[r2SCAN meta-GGA] Mo2RuB2 in Pnnm, (110) surface: workfunction = 4.16 eV
[r2SCAN meta-GGA] HfTi2O(1 0 0) in Cmmm: workfunction = 4.00 eV